Simulation summary

| Compound | Symmetry | System | Method | Result |
|---|---|---|---|---|
| Hf2VSi2Ge | Cmmm | - | HSE | formation energy from the elements -0.36 eV/atom |
| Ti2AlC MAX phase | - | - | DFT-LDA | average DOS within approximately ±0.2 eV of the Fermi level 0.339 states/eV per atom |
| SrO2 | Cmcm | +2% biaxial strain in the (001) plane | r²SCAN | static dielectric constant 6.7 |
| NaInSiF6 | P312 | - | GGA-PBEsol | conduction-band effective mass 0.91 m0 |